Relaxed structures from a DFT study of these cases:
- a 2-atom Nb cluster on monolayer 1T-PtSe2
- a single Nb adatom on monolayer 1T-PtSe2
- a 3-atom Nb cluster on monolayer 1T-PtSe2
- a 4-atom Nb cluster on monolayer 1T-PtSe2
- a 5-atom Nb cluster on monolayer 1T-PtSe2
- a 6-atom Nb cluster on monolayer 1T-PtSe2

They can include metastable forms and reference structures, such as a clean host or a free molecule. Learned potentials proposed many of the starting structures, and made any amorphous part.

A slab (Nb5Pt16Se32), relaxed in PBEsol:
53
Lattice="14.8016 0 0 7.4008 12.8186 0 0 0 21.2933" pbc="T T F"
Se 14.572 2.015 1.918
Se 7.484 2.106 1.943
Se 3.65 2.222 1.851
Se 9.079 11.663 1.91
Se 13.008 11.716 1.937
Se 5.545 5.515 2.031
Se 16.809 11.631 1.982
Se 20.292 11.693 1.989
Se 11.085 2.084 2.107
Se 9.264 5.337 2.097
Se 12.996 5.321 2.138
Se 7.407 8.55 2.056
Se 11.123 8.531 2.072
Se 14.827 8.499 2.149
Se 18.492 8.548 2.069
Se 16.723 5.381 2.17
Pt 11.072 12.794 3.055
Pt 16.569 3.101 3.151
Pt 5.543 3.291 3.151
Pt 14.866 12.797 3.21
Pt 9.247 9.616 3.331
Pt 20.351 9.615 3.343
Pt 22.129 12.777 3.311
Pt 9.238 3.196 3.377
Pt 12.933 3.159 3.401
Pt 11.119 6.405 3.391
Pt 7.418 6.455 3.388
Pt 12.956 9.624 3.355
Pt 16.676 9.596 3.406
Pt 18.505 12.765 3.382
Pt 14.837 6.396 3.47
Pt 18.54 6.492 3.464
Se 5.28 1.238 4.423
Se 11.098 10.79 4.536
Se 1.894 1.01 4.56
Se 7.361 4.216 4.612
Se 7.402 10.675 4.637
Se 12.938 1.023 4.676
Se 9.142 1.061 4.749
Se 14.89 4.166 4.682
Se 11.09 4.267 4.699
Se 9.284 7.503 4.682
Se 12.943 7.498 4.699
Se 5.624 7.553 4.725
Se 18.528 10.657 4.689
Se 14.779 10.77 4.663
Se 16.663 7.491 4.771
Se 3.992 4.474 4.924
Nb 2.235 3.118 5.934
Nb 6.932 0.37 6.038
Nb 4.101 1.287 6.592
Nb 6.674 2.624 6.603
Nb 4.45 3.545 7.305

A slab (Nb5Pt16Se32), relaxed in rev-vdW-DF2:
53
Lattice="14.8747 0 0 7.4374 12.8819 0 0 0 21.3984" pbc="T T F"
Se 14.637 2.03 1.889
Se 7.519 2.106 1.948
Se 3.662 2.231 1.87
Se 9.146 11.727 1.89
Se 20.4 11.747 1.945
Se 13.07 11.783 1.941
Se 5.577 5.528 2.019
Se 7.447 8.589 2.025
Se 18.582 8.596 2.031
Se 16.89 11.69 1.952
Se 11.136 2.107 2.082
Se 13.06 5.348 2.122
Se 9.307 5.358 2.085
Se 14.898 8.539 2.127
Se 11.18 8.567 2.05
Se 16.801 5.391 2.163
Pt 11.126 12.854 3.104
Pt 16.656 3.114 3.205
Pt 5.565 3.31 3.192
Pt 14.941 12.86 3.245
Pt 9.293 9.662 3.335
Pt 20.452 9.665 3.339
Pt 22.239 12.841 3.304
Pt 9.283 3.211 3.399
Pt 12.996 3.174 3.411
Pt 11.173 6.435 3.407
Pt 7.453 6.488 3.4
Pt 16.758 9.647 3.407
Pt 13.018 9.667 3.369
Pt 18.599 12.828 3.37
Pt 14.91 6.428 3.484
Pt 18.631 6.531 3.463
Se 5.293 1.246 4.496
Se 1.89 1.002 4.635
Se 11.149 10.819 4.592
Se 13.001 1.021 4.703
Se 7.401 4.233 4.681
Se 14.95 4.192 4.749
Se 9.326 7.542 4.725
Se 13.007 7.534 4.745
Se 7.438 10.732 4.665
Se 18.622 10.715 4.713
Se 14.856 10.811 4.715
Se 9.212 1.068 4.809
Se 11.147 4.288 4.75
Se 16.749 7.536 4.806
Se 5.649 7.602 4.758
Se 4.02 4.54 5.004
Nb 2.27 3.146 5.996
Nb 6.984 0.401 6.113
Nb 4.163 1.324 6.719
Nb 6.764 2.653 6.743
Nb 4.501 3.599 7.396

A slab (Nb5Pt16Se32), relaxed in PBEsol:
53
Lattice="14.8016 0 0 7.4008 12.8186 0 0 0 21.2933" pbc="T T F"
Se 7.365 8.481 1.949
Se 16.843 11.6 1.905
Se 9.145 11.652 1.858
Se 20.345 11.716 1.914
Se 14.833 2.149 2.024
Se 3.727 2.185 2.026
Se 11.17 2.154 1.978
Se 5.528 5.56 1.953
Se 18.489 8.502 2.034
Se 7.386 2.158 2.055
Se 9.256 5.382 2.073
Se 12.986 5.387 2.092
Se 16.66 5.37 2.138
Se 11.152 8.557 2.08
Se 13.007 11.779 2.074
Se 14.795 8.606 2.191
Pt 10.963 12.757 3.138
Pt 7.376 12.775 3.237
Pt 7.518 0.027 3.26
Pt 9.305 3.221 3.315
Pt 12.986 3.214 3.329
Pt 5.569 3.284 3.279
Pt 5.549 9.584 3.259
Pt 9.194 9.564 3.272
Pt 18.583 12.792 3.25
Pt 1.868 3.204 3.373
Pt 7.391 6.429 3.369
Pt 11.118 6.434 3.381
Pt 14.811 6.439 3.438
Pt 18.505 6.441 3.413
Pt 16.7 9.622 3.411
Pt 12.945 9.674 3.463
Se 7.365 10.657 4.546
Se 1.8 1.014 4.604
Se 9.4 1.081 4.556
Se 12.992 1.053 4.587
Se 11.142 4.276 4.631
Se 10.986 10.694 4.649
Se 18.582 10.701 4.609
Se 3.754 4.249 4.715
Se 7.418 4.206 4.682
Se 14.813 4.257 4.673
Se 5.566 7.508 4.66
Se 9.244 7.493 4.656
Se 12.939 7.508 4.724
Se 16.662 7.503 4.748
Se 14.803 10.867 4.828
Se 4.925 0.699 4.932
Nb 7.227 0.639 5.87
Nb 5.68 2.73 5.999
Nb 12.585 11.559 6.607
Nb 3.558 0.531 7.055
Nb 5.735 0.838 8.064

A slab (Nb5Pt16Se32), relaxed in rev-vdW-DF2:
53
Lattice="14.8747 0 0 7.4374 12.8819 0 0 0 21.3984" pbc="T T F"
Se 5.557 5.589 1.924
Se 7.41 8.533 1.922
Se 9.213 11.718 1.858
Se 16.927 11.659 1.873
Se 20.438 11.781 1.886
Se 11.22 2.16 1.956
Se 14.907 2.162 2.001
Se 9.31 5.408 2.039
Se 18.578 8.544 2.007
Se 3.76 2.183 2.06
Se 7.419 2.16 2.069
Se 13.053 5.409 2.062
Se 16.753 5.385 2.115
Se 11.204 8.6 2.057
Se 14.868 8.639 2.148
Se 13.057 11.858 2.1
Pt 11.006 12.819 3.214
Pt 22.279 12.84 3.245
Pt 7.538 0.03 3.316
Pt 9.357 3.24 3.328
Pt 13.05 3.228 3.334
Pt 5.609 3.302 3.333
Pt 5.577 9.636 3.262
Pt 9.245 9.614 3.289
Pt 18.666 12.851 3.257
Pt 1.876 3.216 3.396
Pt 7.433 6.474 3.361
Pt 11.177 6.463 3.384
Pt 14.889 6.465 3.436
Pt 18.603 6.476 3.415
Pt 16.777 9.667 3.404
Pt 13.016 9.71 3.461
Se 9.454 1.093 4.625
Se 13.048 1.058 4.625
Se 7.398 10.713 4.584
Se 18.666 10.749 4.641
Se 1.764 1.02 4.666
Se 7.492 4.265 4.731
Se 11.203 4.298 4.671
Se 14.882 4.279 4.714
Se 5.599 7.548 4.69
Se 9.294 7.529 4.693
Se 11.069 10.712 4.733
Se 3.772 4.279 4.781
Se 13.011 7.536 4.754
Se 16.743 7.539 4.781
Se 14.882 10.885 4.853
Se 4.879 0.72 5.065
Nb 7.24 0.644 5.927
Nb 5.777 2.769 6.057
Nb 12.644 11.686 6.798
Nb 3.561 0.588 7.223
Nb 5.781 0.925 8.194

A slab (Nb6Pt16Se32, net moment 2 μB), relaxed in r2SCAN+rVV10:
54
Lattice="14.7368 0 0 7.3684 12.7624 0 0 0 21.2" pbc="T T F"
Se 11.025 2.337 1.842
Se 7.537 8.379 1.842
Se 14.67 8.47 1.846
Se 9.164 5.291 1.936
Se 12.854 5.302 1.853
Se 11.019 8.48 1.853
Se 14.778 2.132 1.953
Se 3.739 2.159 2.008
Se 16.626 5.354 1.989
Se 9.236 11.732 1.953
Se 12.95 11.722 1.989
Se 7.398 2.151 2.072
Se 5.562 5.332 2.072
Se 18.46 8.576 2.133
Se 16.657 11.699 2.133
Se 20.233 11.682 2.118
Pt 12.908 3.241 3.235
Pt 11.03 6.368 3.208
Pt 14.686 6.361 3.212
Pt 12.852 9.538 3.213
Pt 9.261 9.557 3.234
Pt 0.061 0.035 3.314
Pt 3.719 0.01 3.299
Pt 1.869 3.216 3.299
Pt 9.233 3.23 3.34
Pt 7.414 6.381 3.341
Pt 16.456 9.5 3.281
Pt 11.103 0.09 3.362
Pt 5.553 3.206 3.387
Pt 18.424 6.408 3.384
Pt 5.629 9.571 3.362
Pt 14.761 12.752 3.385
Se 12.861 7.425 4.533
Se 1.903 1.098 4.629
Se 12.999 1.156 4.637
Se 11.097 4.293 4.593
Se 14.737 4.278 4.589
Se 9.266 7.463 4.593
Se 11.074 10.623 4.589
Se 7.503 10.679 4.636
Se 5.533 1.055 4.677
Se 3.68 4.264 4.677
Se 7.399 4.272 4.724
Se 16.421 7.385 4.745
Se 14.607 10.528 4.747
Se 9.245 1.037 4.787
Se 5.519 7.489 4.788
Se 17.712 10.226 5.24
Nb 20.078 10.099 6.04
Nb 18.78 12.34 6.041
Nb 15.978 9.224 6.812
Nb 18.35 8.256 6.887
Nb 16.315 11.758 6.882
Nb 18.14 10.474 8.086

A slab (Nb6Pt16Se32, net moment 2 μB), relaxed in r2SCAN+rVV10:
54
Lattice="14.7368 0 0 7.3684 12.7624 0 0 0 21.2" pbc="T T F"
Se 7.553 1.968 1.808
Se 14.556 1.993 1.798
Se 11.056 2.093 1.866
Se 18.417 8.569 1.933
Se 16.577 11.684 1.902
Se 20.248 11.687 1.887
Se 9.195 5.338 1.994
Se 12.92 5.339 2.005
Se 7.372 8.47 2.041
Se 11.057 8.511 2.029
Se 9.227 11.698 2.024
Se 12.882 11.697 2.045
Se 3.691 2.182 2.11
Se 5.524 5.293 2.063
Se 16.584 5.31 2.071
Se 14.732 8.473 2.064
Pt 9.25 3.147 3.231
Pt 12.859 3.147 3.237
Pt 18.419 12.745 3.216
Pt 5.62 3.131 3.291
Pt 16.496 3.14 3.281
Pt 11.054 6.371 3.334
Pt 18.42 6.513 3.297
Pt 16.58 9.594 3.309
Pt 20.262 9.603 3.287
Pt 14.765 12.735 3.309
Pt 22.072 12.738 3.279
Pt 7.379 6.372 3.388
Pt 14.73 6.371 3.407
Pt 9.209 9.567 3.351
Pt 12.896 9.567 3.368
Pt 11.049 12.758 3.38
Se 9.251 1.049 4.573
Se 12.86 1.043 4.562
Se 11.052 4.219 4.616
Se 18.424 10.667 4.596
Se 1.8 1.061 4.697
Se 5.547 1.054 4.729
Se 7.475 4.187 4.653
Se 14.636 4.177 4.665
Se 9.231 7.441 4.684
Se 12.87 7.437 4.698
Se 7.35 10.641 4.651
Se 11.045 10.62 4.693
Se 14.753 10.638 4.679
Se 5.556 7.47 4.754
Se 16.549 7.468 4.779
Se 3.684 4.845 4.996
Nb 2.029 3.366 6.068
Nb 5.368 3.399 6.078
Nb 3.724 1.675 7.02
Nb 4.921 5.766 7.045
Nb 17.136 5.755 7.033
Nb 3.68 3.773 8.329

A slab (Nb6Pt16Se32), relaxed in r2SCAN+rVV10:
54
Lattice="14.7368 0 0 7.3684 12.7624 0 0 0 21.2" pbc="T T F"
Se 12.928 4.8 0.718
Se 5.556 5.057 1.054
Se 15.012 1.944 1.564
Se 3.825 2.004 1.577
Se 16.956 5.386 1.66
Se 10.952 8.742 1.738
Se 9.233 11.819 1.713
Se 12.97 12.04 1.694
Se 10.85 1.974 1.803
Se 14.651 8.684 1.935
Se 16.554 11.636 2.034
Se 20.218 11.617 1.967
Se 7.771 2.459 2.08
Se 7.159 8.27 2.177
Se 18.229 8.538 2.271
Pt 12.917 3.024 2.433
Pt 14.645 5.112 2.614
Se 9.644 5.532 2.668
Pt 1.984 3.193 2.843
Pt 5.56 3.294 2.773
Pt 12.086 5.748 2.902
Pt 6.702 5.765 3.011
Pt 0.035 0.026 3.105
Pt 3.707 0.109 3.094
Pt 9.085 9.634 3.146
Pt 12.807 9.821 3.109
Pt 7.396 0.181 3.197
Pt 11.005 0.008 3.283
Pt 3.748 6.398 3.385
Pt 20.108 9.608 3.487
Pt 16.387 9.652 3.549
Pt 9.514 3.218 3.708
Nb 14.036 7.356 4.024
Nb 11.075 7.998 4.181
Se 1.84 1.204 4.344
Se 12.977 1.301 4.283
Se 5.543 1.351 4.363
Se 3.694 4.165 4.45
Se 10.928 10.734 4.525
Nb 16.21 5.616 4.586
Nb 7.431 7.763 4.623
Se 14.471 10.886 4.578
Se 9.199 0.986 4.707
Se 7.34 10.613 4.697
Se 18.305 10.781 4.771
Nb 13.244 4.606 4.899
Nb 10.142 5.692 5.137
Se 4.948 7.777 5.181
Se 7.48 5.324 5.302
Se 15.999 7.991 5.523
Se 11.042 3.465 5.832
Se 12.462 6.775 6.137
Se 9.423 7.911 6.255
Se 15.206 4.218 6.386

A slab (Nb6Pt16Se32, net moment 2 μB), relaxed in r2SCAN+rVV10:
54
Lattice="14.7368 0 0 7.3684 12.7624 0 0 0 21.2" pbc="T T F"
Se 11.29 1.921 1.677
Se 13.163 5.194 1.688
Se 14.841 2.01 1.762
Se 3.711 2.06 1.89
Se 5.273 5.203 1.853
Se 16.564 5.309 1.917
Se 20.264 11.615 1.922
Se 7.233 8.26 1.999
Se 14.678 8.502 2.016
Se 18.385 8.455 1.982
Se 9.354 11.722 2.006
Se 16.553 11.713 2.012
Se 7.368 2.2 2.112
Se 9.097 5.385 2.136
Se 10.997 8.614 2.198
Se 12.945 11.681 2.166
Pt 13.034 3.092 3.062
Pt 1.843 3.142 3.17
Pt 9.32 3.192 3.232
Pt 11.119 6.351 3.215
Pt 9.027 9.658 3.243
Pt 7.401 12.753 3.205
Pt 5.409 3.173 3.32
Pt 14.757 6.33 3.26
Pt 18.33 6.34 3.319
Pt 20.201 9.502 3.309
Pt 16.563 9.562 3.308
Pt 18.47 12.736 3.251
Pt 7.408 0.041 3.42
Pt 3.76 0.05 3.414
Pt 7.153 6.238 3.423
Pt 12.913 9.596 3.518
Se 11.254 4.157 4.379
Se 12.94 1.064 4.509
Se 14.76 4.179 4.509
Se 1.815 1.061 4.603
Se 9.322 1.141 4.644
Se 3.53 4.219 4.625
Se 18.393 10.632 4.636
Se 5.585 1.156 4.743
Se 12.882 7.341 4.731
Se 5.397 7.436 4.746
Se 16.521 7.445 4.666
Se 14.856 10.64 4.73
Se 7.181 10.738 4.662
Se 6.74 4.274 5.116
Se 9.225 8.124 5.058
Se 11.7 11.092 5.265
Nb 9.094 3.926 5.809
Nb 10.54 6.194 5.917
Nb 7.791 6.362 6.02
Nb 9.418 10.506 5.965
Nb 11.266 8.716 6.608
Nb 9.284 8.136 7.652

A slab (Nb6Pt16Se32, net moment 1 μB), relaxed in r2SCAN+rVV10:
54
Lattice="14.7368 0 0 7.3684 12.7624 0 0 0 21.2" pbc="T T F"
Se 7.363 2.182 1.841
Se 11.058 2.18 1.842
Se 16.579 11.774 1.84
Se 3.7 2.079 1.943
Se 14.724 2.081 1.944
Se 12.702 5.249 1.854
Se 5.718 5.253 1.858
Se 9.213 5.365 1.947
Se 9.211 11.64 2.002
Se 12.898 11.647 1.977
Se 20.259 11.647 1.977
Se 16.579 5.34 2.115
Se 14.781 8.436 2.14
Se 18.376 8.438 2.141
Se 7.345 8.481 2.084
Se 11.077 8.484 2.083
Pt 7.374 0.057 3.198
Pt 11.047 0.057 3.199
Pt 5.571 3.161 3.242
Pt 9.211 3.215 3.207
Pt 12.851 3.16 3.242
Pt 1.842 3.115 3.301
Pt 16.578 9.722 3.289
Pt 7.358 12.726 3.297
Pt 11.063 12.727 3.298
Pt 3.734 6.281 3.361
Pt 7.397 6.346 3.352
Pt 11.027 6.348 3.35
Pt 14.689 6.282 3.363
Pt 9.211 9.544 3.378
Pt 12.919 9.554 3.392
Pt 20.238 9.553 3.392
Se 9.21 1.1 4.519
Se 1.842 0.999 4.618
Se 5.553 1.052 4.584
Se 12.869 1.051 4.584
Se 3.726 4.107 4.64
Se 14.695 4.108 4.64
Se 7.382 4.201 4.606
Se 11.042 4.203 4.605
Se 9.212 7.419 4.726
Se 7.358 10.633 4.673
Se 11.063 10.633 4.674
Se 14.729 10.802 4.733
Se 18.427 10.801 4.736
Se 5.472 7.412 4.808
Se 12.944 7.41 4.802
Se 16.575 8.246 5.233
Nb 15.286 6.26 6.037
Nb 17.868 6.261 6.032
Nb 16.577 10.267 6.753
Nb 14.561 8.687 6.9
Nb 18.597 8.691 6.89
Nb 16.58 7.786 8.08

A slab (Nb6Pt16Se32, net moment 1 μB), relaxed in r2SCAN+rVV10:
54
Lattice="14.7368 0 0 7.3684 12.7624 0 0 0 21.2" pbc="T T F"
Se 12.848 5.286 1.842
Se 11.001 8.483 1.842
Se 14.673 8.472 1.836
Se 14.768 2.161 1.943
Se 11.014 2.328 1.86
Se 7.523 8.375 1.86
Se 9.256 11.709 1.943
Se 3.737 2.157 2
Se 9.169 5.294 1.951
Se 16.622 5.347 1.973
Se 12.941 11.722 1.973
Se 7.405 2.121 2.084
Se 5.539 5.352 2.084
Se 18.463 8.582 2.138
Se 16.664 11.698 2.138
Se 20.242 11.687 2.117
Pt 12.899 3.244 3.244
Pt 11.031 6.369 3.211
Pt 14.685 6.358 3.195
Pt 9.259 9.549 3.244
Pt 12.849 9.538 3.195
Pt 0.064 0.037 3.301
Pt 3.72 0.009 3.295
Pt 1.868 3.217 3.294
Pt 16.452 9.498 3.285
Pt 11.114 0.093 3.365
Pt 5.552 3.205 3.378
Pt 9.226 3.231 3.355
Pt 7.411 6.374 3.355
Pt 18.424 6.411 3.39
Pt 5.637 9.579 3.365
Pt 14.764 12.75 3.39
Se 12.866 7.428 4.518
Se 1.898 1.096 4.617
Se 13.002 1.172 4.642
Se 11.092 4.292 4.609
Se 14.736 4.284 4.582
Se 9.263 7.46 4.609
Se 11.078 10.62 4.582
Se 7.516 10.674 4.641
Se 5.533 1.056 4.671
Se 3.68 4.263 4.67
Se 7.39 4.266 4.73
Se 16.439 7.356 4.728
Se 14.591 10.558 4.729
Se 9.264 1.033 4.81
Se 5.525 7.507 4.81
Se 17.728 10.235 5.231
Nb 20.093 10.109 6.036
Nb 18.798 12.348 6.036
Nb 15.98 9.224 6.747
Nb 18.356 8.266 6.894
Nb 16.332 11.76 6.893
Nb 18.129 10.467 8.08

A slab (Nb6Pt16Se32), relaxed in r2SCAN+rVV10:
54
Lattice="14.7368 0 0 7.3684 12.7624 0 0 0 21.2" pbc="T T F"
Se 12.917 4.812 0.729
Se 5.552 5.044 1.029
Se 3.81 2.014 1.575
Se 14.99 1.978 1.57
Se 16.947 5.4 1.673
Se 10.963 8.758 1.73
Se 9.243 11.805 1.701
Se 12.984 12.009 1.709
Se 10.848 1.962 1.777
Se 14.667 8.666 1.947
Se 20.224 11.603 1.946
Se 16.557 11.618 2.041
Se 7.78 2.472 2.099
Se 7.157 8.256 2.162
Se 18.216 8.541 2.275
Pt 12.913 2.996 2.415
Pt 14.637 5.071 2.642
Se 9.649 5.553 2.677
Pt 1.98 3.203 2.843
Pt 5.561 3.299 2.769
Pt 12.092 5.756 2.917
Pt 6.689 5.764 2.991
Pt 0.04 0.024 3.08
Pt 3.709 0.103 3.081
Pt 9.087 9.648 3.139
Pt 12.815 9.816 3.107
Pt 7.404 0.18 3.201
Pt 18.383 12.761 3.27
Pt 3.725 6.407 3.405
Pt 20.107 9.608 3.48
Pt 16.381 9.65 3.575
Pt 9.574 3.219 3.706
Nb 14.048 7.355 4.032
Nb 11.057 7.992 4.156
Se 1.839 1.196 4.33
Se 12.983 1.286 4.276
Se 5.542 1.351 4.356
Se 3.692 4.17 4.445
Se 10.957 10.743 4.535
Nb 16.184 5.605 4.613
Nb 7.421 7.758 4.603
Se 14.466 10.892 4.594
Se 9.215 0.998 4.696
Se 7.344 10.618 4.677
Se 18.321 10.779 4.771
Nb 13.213 4.619 4.93
Nb 10.137 5.692 5.151
Se 4.937 7.791 5.185
Se 7.459 5.336 5.289
Se 15.993 7.985 5.553
Se 11.038 3.463 5.872
Se 12.445 6.797 6.141
Se 9.407 7.918 6.236
Se 15.181 4.215 6.411

A slab (Nb6Pt16Se32, net moment 2 μB), relaxed in r2SCAN+rVV10:
54
Lattice="14.7368 0 0 7.3684 12.7624 0 0 0 21.2" pbc="T T F"
Se 11.123 2.172 1.821
Se 16.519 12.022 1.832
Se 7.535 1.994 1.915
Se 14.727 2.096 1.933
Se 7.428 8.521 1.906
Se 20.247 11.783 1.882
Se 5.53 5.308 1.963
Se 9.228 5.302 1.957
Se 12.876 5.343 1.976
Se 16.499 5.271 2.038
Se 18.389 8.476 1.96
Se 9.278 11.73 2.029
Se 3.693 2.132 2.069
Se 11.121 8.539 2.051
Se 14.762 8.465 2.121
Se 12.924 11.705 2.127
Pt 11.037 0.101 3.224
Pt 5.64 3.193 3.227
Pt 9.271 3.154 3.243
Pt 5.566 9.55 3.198
Pt 16.632 9.69 3.187
Pt 16.518 3.132 3.349
Pt 12.889 3.185 3.252
Pt 18.331 6.334 3.333
Pt 7.359 6.443 3.271
Pt 11.043 6.381 3.318
Pt 9.238 9.585 3.314
Pt 22.091 12.755 3.279
Pt 3.685 0.012 3.423
Pt 7.408 0.03 3.417
Pt 14.687 6.322 3.417
Pt 12.926 9.557 3.439
Se 12.883 1.064 4.58
Se 11.05 4.235 4.596
Se 5.406 7.372 4.644
Se 9.19 7.459 4.626
Se 7.344 10.613 4.586
Se 18.495 10.665 4.574
Se 1.788 1.033 4.689
Se 9.275 1.106 4.652
Se 14.652 4.157 4.693
Se 7.374 4.357 4.71
Se 12.861 7.412 4.726
Se 11.044 10.629 4.727
Se 14.862 10.634 4.732
Se 5.54 1.151 4.772
Se 3.413 4.294 4.842
Se 16.513 7.069 5.006
Nb 16.863 9.281 5.973
Nb 5.405 3.48 6.084
Nb 19.242 8.603 6.796
Nb 5.474 6.127 6.967
Nb 3.553 4.657 7.383
Nb 17.524 7.039 7.441

A slab (Nb6Pt16Se32, net moment 2 μB), relaxed in r2SCAN+rVV10:
54
Lattice="14.7368 0 0 7.3684 12.7624 0 0 0 21.2" pbc="T T F"
Se 7.622 1.998 1.809
Se 18.441 8.631 1.84
Se 11.113 2.113 1.931
Se 16.594 11.766 1.892
Se 20.295 11.757 1.931
Se 14.676 2.09 1.991
Se 5.489 5.236 2.001
Se 9.257 5.303 1.977
Se 7.387 8.52 1.955
Se 11.063 8.502 2.038
Se 14.722 8.466 2.032
Se 9.223 11.709 2.042
Se 12.888 11.687 2.023
Se 3.64 2.166 2.105
Se 12.913 5.321 2.079
Se 16.526 5.27 2.063
Pt 5.598 3.109 3.24
Pt 18.421 6.401 3.248
Pt 16.592 9.622 3.227
Pt 20.266 9.6 3.244
Pt 11.071 0.01 3.257
Pt 9.27 3.163 3.286
Pt 12.858 3.167 3.341
Pt 7.375 6.375 3.267
Pt 9.207 9.567 3.338
Pt 14.789 12.747 3.292
Pt 22.101 12.758 3.343
Pt 16.518 3.164 3.415
Pt 11.054 6.374 3.366
Pt 14.736 6.375 3.437
Pt 12.9 9.566 3.366
Pt 11.043 12.756 3.38
Se 5.512 7.439 4.548
Se 9.244 1.049 4.61
Se 12.873 1.038 4.648
Se 7.368 4.256 4.628
Se 16.712 7.553 4.648
Se 14.78 10.628 4.645
Se 18.424 10.643 4.576
Se 1.828 1.031 4.724
Se 5.585 1.037 4.651
Se 11.034 4.242 4.686
Se 9.182 7.433 4.651
Se 12.881 7.455 4.73
Se 7.343 10.608 4.654
Se 11.047 10.616 4.687
Se 14.683 4.227 4.776
Se 3.224 4.52 5.014
Nb 5.192 3.365 5.931
Nb 16.288 5.638 6.603
Nb 6.448 5.211 6.947
Nb 17.633 7.645 7.045
Nb 5.311 7.426 7.089
Nb 3.904 5.138 7.597

A slab (Nb6Pt16Se32, net moment 2 μB), relaxed in r2SCAN+rVV10:
54
Lattice="14.7368 0 0 7.3684 12.7624 0 0 0 21.2" pbc="T T F"
Se 7.535 2.032 1.847
Se 11.104 2.173 1.823
Se 16.555 11.992 1.774
Se 14.723 2.088 1.932
Se 9.248 5.322 1.929
Se 7.406 8.524 1.942
Se 20.27 11.744 1.891
Se 5.516 5.315 1.978
Se 12.877 5.348 1.973
Se 18.377 8.473 2.023
Se 9.278 11.729 2.03
Se 3.683 2.149 2.076
Se 16.485 5.268 2.061
Se 11.123 8.544 2.051
Se 12.916 11.705 2.09
Se 14.791 8.462 2.153
Pt 11.057 0.077 3.198
Pt 5.648 3.196 3.219
Pt 9.265 3.179 3.212
Pt 12.88 3.182 3.245
Pt 5.561 9.557 3.25
Pt 16.637 9.706 3.23
Pt 7.424 0.051 3.329
Pt 7.368 6.431 3.27
Pt 11.046 6.39 3.318
Pt 9.24 9.588 3.321
Pt 7.361 12.746 3.285
Pt 3.693 0.018 3.41
Pt 16.501 3.125 3.363
Pt 14.675 6.314 3.439
Pt 18.318 6.318 3.368
Pt 12.93 9.568 3.432
Se 9.278 1.109 4.59
Se 12.881 1.06 4.574
Se 11.047 4.239 4.589
Se 9.195 7.459 4.63
Se 7.363 10.62 4.613
Se 18.498 10.677 4.608
Se 1.797 1.023 4.692
Se 5.57 1.149 4.731
Se 14.63 4.143 4.705
Se 7.398 4.335 4.666
Se 5.406 7.354 4.679
Se 12.854 7.428 4.733
Se 11.051 10.637 4.716
Se 14.841 10.688 4.709
Se 3.37 4.277 4.875
Se 16.486 7.02 5.054
Nb 16.814 9.258 5.945
Nb 5.402 3.498 6.063
Nb 19.172 8.617 6.794
Nb 5.45 6.135 6.986
Nb 3.535 4.636 7.388
Nb 17.497 7.028 7.481

A slab (Nb6Pt16Se32, net moment 0.8 μB), relaxed in PBEsol:
54
Lattice="14.8016 0 0 7.4008 12.8186 0 0 0 21.2933" pbc="T T F"
Se 7.57 2.028 1.938
Se 11.124 2.186 1.9
Se 16.617 12.058 1.862
Se 14.759 2.077 1.969
Se 5.569 5.335 1.98
Se 9.287 5.347 1.995
Se 16.533 5.28 2.04
Se 12.922 5.369 2.02
Se 18.46 8.523 2.004
Se 7.464 8.567 1.976
Se 20.353 11.794 1.955
Se 3.699 2.142 2.103
Se 11.179 8.586 2.114
Se 9.322 11.785 2.093
Se 14.836 8.502 2.175
Se 12.983 11.762 2.179
Pt 11.104 0.077 3.241
Pt 5.662 3.221 3.223
Pt 5.591 9.589 3.243
Pt 16.71 9.746 3.204
Pt 16.569 3.135 3.338
Pt 9.297 3.2 3.274
Pt 12.931 3.196 3.266
Pt 18.392 6.341 3.298
Pt 11.095 6.421 3.347
Pt 7.409 6.463 3.281
Pt 9.286 9.634 3.348
Pt 7.39 12.798 3.314
Pt 7.452 0.049 3.413
Pt 14.747 6.34 3.433
Pt 3.712 0.025 3.45
Pt 12.995 9.609 3.473
Se 9.326 1.118 4.628
Se 12.94 1.068 4.577
Se 11.103 4.268 4.599
Se 7.417 4.367 4.648
Se 5.396 7.379 4.59
Se 9.236 7.496 4.63
Se 7.389 10.656 4.605
Se 18.584 10.691 4.582
Se 1.801 1.046 4.676
Se 5.584 1.19 4.733
Se 14.714 4.165 4.673
Se 12.928 7.45 4.722
Se 11.104 10.685 4.724
Se 14.943 10.709 4.708
Se 3.389 4.3 4.807
Se 16.585 7.057 4.978
Nb 16.924 9.274 5.903
Nb 5.41 3.56 6.016
Nb 19.262 8.637 6.717
Nb 5.468 6.154 6.902
Nb 3.564 4.674 7.324
Nb 17.583 7.033 7.369

A slab (Nb6Pt16Se32, net moment 0.5 μB), relaxed in rev-vdW-DF2:
54
Lattice="14.8747 0 0 7.4374 12.8819 0 0 0 21.3984" pbc="T T F"
Se 16.697 12.111 1.826
Se 7.621 2.022 1.895
Se 14.841 2.095 1.945
Se 11.189 2.208 1.859
Se 20.455 11.853 1.919
Se 16.623 5.317 2.05
Se 5.594 5.356 1.995
Se 9.324 5.379 1.968
Se 12.986 5.397 1.997
Se 7.498 8.602 1.964
Se 18.551 8.559 2.014
Se 3.728 2.162 2.104
Se 11.232 8.629 2.092
Se 9.373 11.841 2.069
Se 14.918 8.547 2.171
Se 13.045 11.819 2.154
Pt 11.158 0.081 3.228
Pt 16.8 9.784 3.247
Pt 5.703 3.23 3.251
Pt 9.346 3.212 3.264
Pt 12.995 3.213 3.271
Pt 7.448 6.494 3.308
Pt 5.623 9.64 3.258
Pt 7.428 12.862 3.313
Pt 7.494 0.044 3.41
Pt 16.65 3.153 3.363
Pt 18.474 6.375 3.356
Pt 11.146 6.453 3.353
Pt 9.333 9.681 3.362
Pt 3.73 0.024 3.462
Pt 14.812 6.374 3.455
Pt 13.058 9.657 3.482
Se 13.001 1.068 4.602
Se 11.151 4.287 4.63
Se 7.43 10.717 4.645
Se 18.689 10.759 4.632
Se 1.804 1.046 4.719
Se 9.376 1.123 4.65
Se 14.77 4.182 4.72
Se 7.474 4.387 4.708
Se 5.421 7.416 4.675
Se 9.287 7.536 4.679
Se 5.621 1.177 4.789
Se 12.98 7.488 4.767
Se 11.159 10.738 4.766
Se 15.008 10.77 4.767
Se 3.381 4.319 4.891
Se 16.632 7.099 5.078
Nb 17.02 9.334 5.969
Nb 5.435 3.573 6.061
Nb 19.373 8.69 6.826
Nb 5.508 6.183 7.008
Nb 3.595 4.698 7.42
Nb 17.682 7.091 7.477
